formula	system	theory	remark	initial-state O 1s core-level binding energy shift relative to the O average in the defect-free film [eV]	O 1s BE shift (initial state only, same atom, defective minus pristine) [eV]
a-InGaZnO4 cooled at a rate of 3 × 10¹² K/s	O atom (bonded to 1 In, 1 Ga and 1 Zn; to 1 In, 1 Ga and 2 Zn without the defect; 2.45 Å from the defect) at an O vacancy holding two H (charge +2; as one H on metal and a hydroxyl; the missing O was bonded to 1 In, 1 Ga and 1 Zn; nearest metals In at 2.0 Å, Ga at 2.0 Å, Zn at 2.5 Å, Zn at 2.9 Å and Ga at 2.9 Å)	r2SCAN meta-GGA	not checked against measurements; a learned potential made the glass; without the cell's charged background, about 0.2 eV higher per unit of positive charge; with the core hole its sign may differ	0.64	0.34